First-principles data

Compound, Space group, Method, Formation energy [eV/atom]
rhombohedral Zr₂N₂ICl, #160, r2SCAN+rVV10, -1.92
rhombohedral Hg₂Sr₂Te, #166, r2SCAN+rVV10, -1.06
Al₃Na₄Ge₃O₁₂I sodalite, -, DFT-r2SCAN, -2.37
trigonal AsTeI, #156, r2SCAN+rVV10, -0.12